First-principles data

Task: estimate the DFT-r2SCAN result for Lu$_{2}$In$_{2}$GaN$_{5}$ (R$\bar{3}$m).
Answer: electron effective mass 0.16 m_e

Q: What does MS-B86bl give for ScNaTe$_{2}$ (P$\bar{4}$2$_{1}$m) (remark: doubtful)?
A: The electron effective mass is 0.69 m_e.

Q: What does DFT-r2SCAN give for Cd$_{5}$S$_{2}$Se$_{2}$Te (R3m)?
A: The electron effective mass is 0.10 m_e.

Task: estimate the DFT-HSE06 result for Sc$_{5}$InAlN$_{7}$ (R3m).
Answer: electron effective mass 0.41 m_e

Q: What does DFT-r2SCAN give for PNSe (P3$_{2}$) (remark: doubtful)?
A: The electron effective mass is 0.97 m_e.

Task: estimate the DFT-PBEsol result for ScHOSe (P2$_{1}$/m).
Answer: electron effective mass 1.16 m_e

Task: estimate the DFT-PBEsol result for Au2Hg2Sc2TeS5 (P1) (remark: doubtful: two programs disagree under PBEsol).
Answer: electron effective mass 0.81 m_e

Task: estimate the DFT-r2SCAN result for BaSrAgBi (F-43m) (remark: doubtful: the gap is so narrow that the bands may be inverted).
Answer: electron effective mass 0.14 m_e

Q: What does HISS+SOC give for Ga3AlBAs5 (R3m)?
A: The electron effective mass is 0.15 m_e.

Q: What does DFT-HSE06 give for HfSn$_{2}$C$_{3}$ (P3m1)?
A: The electron effective mass is 0.55 m_e.

Task: estimate the TASK result for Li$_{2}$ThGeSe$_{3}$S (Pm).
Answer: electron effective mass 0.92 m_e

Q: What does OFR2 give for CaCdF$_{2}$Cl$_{2}$ (P2/m)?
A: The electron effective mass is 0.50 m_e.

Q: What does HLE17 give for Ga6PAs5 (C222)?
A: The electron effective mass is 0.05 m_e.

Q: What does DFT-PBEsol give for Li$_{2}$ScYSe$_{4}$ (P2/m) (remark: doubtful)?
A: The electron effective mass is 0.48 m_e.

Q: What does DFT-PBEsol give for CsBa$_{2}$TlI$_{6}$ (R3) (remark: doubtful)?
A: The electron effective mass is 1.36 m_e.

Task: estimate the HISS result for Ga2AlB2P5 (R3m).
Answer: electron effective mass 0.35 m_e

Q: What does r2SCAN+D3(BJ)-ATM give for Rb$_{2}$MgI$_{2}$Cl$_{2}$ (I4/mmm)?
A: The electron effective mass is 0.39 m_e.

Task: estimate the HISS result for Ge$_{3}$Si$_{6}$C (Cm).
Answer: electron effective mass 0.28 m_e

Q: What does DFT (LDA) give for Cd$_{4}$MgSeTe$_{4}$ (I$\bar{4}$m2)?
A: The electron effective mass is 0.08 m_e.

Task: estimate the DFT-r2SCAN result for RbBaSrO$_{6}$Br (R3m).
Answer: electron effective mass 0.71 m_e

Q: What does DFT-r2SCAN give for Pb$_{2}$SeS (C2/m) (remark: doubtful)?
A: The electron effective mass is 0.16 m_e.

Task: estimate the DFT-PBEsol result for GaAl$_{2}$N$_{2}$P (P2$_{1}$) (remark: doubtful).
Answer: electron effective mass 0.41 m_e

Q: What does HLE17 give for Mg3CdO4 (C2/m)?
A: The electron effective mass is 0.35 m_e.

Task: estimate the DFT-r2SCAN result for Hf$_{2}$TiSiC$_{4}$ (P3m1).
Answer: electron effective mass 0.54 m_e